1. zinc blende AlN with Li on 8.33% of the cation sites and Ta on 8.33% of the cation sites, stress-free, one quasi-random Al40Li4Ta4N48 cell: r²SCAN+rVV10 V per cation 21.55 Å^3
2. rock salt Zn0.67Mg0.33O with S on 8.33% of the anion sites, stress-free, one quasi-random Zn32Mg16O44S4 cell: r²SCAN+rVV10 V per cation 20.16 Å^3
3. orthorhombic Pca2₁ ZrO2, (101) film at -3% biaxial strain, uniform polarization reversal through the tetragonal structure: r²SCAN+rVV10 saddle-point volume per cation site 33.85 Å^3, calculated band gap (at the transition state) 4.6 eV
4. strontium-doped Hf0.5Zr0.5O2 in the polar Pca2_1 phase, Sr on 3.12% of cation sites with compensating V_O on 1.56% of O sites, (111) film at +2% biaxial strain, one quasi-random Zr16Hf15SrO63 cell, lowest unconstrained path found for polarization reversal in 32 formula units: r²SCAN+rVV10 saddle-point volume per cation site 34.11 Å^3, calculated band gap (at the transition state) 4.5 eV
5. wurtzite AlN with Sr on 4.17% of the cation sites and Ge on 4.17% of the cation sites, stress-free, one quasi-random Al44Sr2Ge2N48 cell, lowest unconstrained path found for polarization reversal in 48 formula units: r²SCAN+rVV10 saddle-point volume per cation site 21.90 Å^3, c/a ratio at the transition state 1.624, calculated band gap (at the transition state) 3.3 eV
6. antipolar orthorhombic (Pbca) HfO2 with Al on 9.38% of the cation sites and P on 9.38% of the cation sites, stress-free, one quasi-random Hf26Al3P3O64 cell: r²SCAN+rVV10 V per cation 32.59 Å^3
7. Mg- and Ta-codoped o-ZrO2 (Pca2₁), Mg at 6.25% and Ta at 12.5% of the cation sublattice, stress-free, one quasi-random Zr26Ta4Mg2O64 cell, uniform polarization reversal with the polar and spacer layers swapping roles: r²SCAN+rVV10 (remark: the band's highest image may be no saddle; another path to the same state is lower) saddle-point volume per cation site 36.01 Å^3, calculated band gap (at the transition state) 4.5 eV
8. polar orthorhombic HfO2 (Pca2₁) with N on 3.12% of anion sites, charge-compensated by vacancies on 1.56% of O sites, clamped to the polar phase's (111) plane at -2% biaxial strain, in its own lowest orientation, Hf32O61N2 cell: r²SCAN+rVV10 V per cation 32.53 Å^3, mean in-plane stress (tensile positive) -8.0 GPa
9. calcium-doped ZrO2 in the polar Pca2_1 phase, Ca on 6.25% of cation sites with compensating V_O on 3.12% of O sites, (111) film at 0% biaxial strain, one quasi-random Zr30Ca2O62 cell, lowest unconstrained path found for polarization reversal in 32 formula units: r²SCAN+rVV10 (remark: the polar phase is strongly distorted) saddle-point volume per cation site 34.26 Å^3, calculated band gap (at the transition state) 3.8 eV
10. Sr/Ti co-doped rocksalt AlN with 8.33% Sr and 8.33% Ti on the cation sites, stress-free, one quasi-random Al40Sr4Ti4N48 cell: r²SCAN+rVV10 V per cation 18.39 Å^3
11. Al- and Ta-codoped o-Hf0.5Zr0.5O2 (Pca2₁), Al at 6.25% and Ta at 6.25% of the cation sublattice, (001) film at -2% biaxial strain, one quasi-random Hf14Zr14Al2Ta2O64 cell, uniform polarization reversal through the tetragonal structure: r²SCAN+rVV10 (remark: the tetragonal structure is distorted) saddle-point volume per cation site 32.23 Å^3, calculated band gap (at the transition state) 4.2 eV
12. gadolinium-doped HfO2 in the polar Pca2_1 phase, Gd on 6.25% of cation sites with compensating V_O on 1.56% of O sites, (111) film at +3% biaxial strain, one quasi-random Hf30Gd2O63 cell, uniform polarization reversal with oxygen crossing the cation planes, through Pbcm: r²SCAN+rVV10 (remark: 4f levels left out) saddle-point volume per cation site 34.13 Å^3, calculated band gap (at the transition state) 4.0 eV